Simulation summary

Q: What does r2SCAN give for Ni3Ge2 (#166)?
A: The shear modulus is 74 GPa and the tensile modulus is 192 GPa.